Simulation summary

The etch step ClF3(g) → ClF2 (on a further N) + F (on the site's own Si), with none of the surface's bonds parted (the first reaction of ClF3 near the Si-N back bond of (*N)SiF3; once the site has reacted with 2 HF) on Si3N4 (amorphous, surface F: 4.3 nm⁻², surface NH: 4.3 nm⁻²) (Si site with starting neighbours F 1.57 Å, F 1.58 Å, F 1.58 Å, N 1.67 Å, cell area 1.16 nm²) was studied in r²SCAN+rVV10 (remark: one patch of a glass that a learned potential made; one site of one small amorphous model; the surface is metastable, as it has a lower form), where its transition-state Hirshfeld charge of the reacting chlorine atom equals 0.45 e and its transition-state Hirshfeld charge of the reacting fluorine atom equals -0.20 e.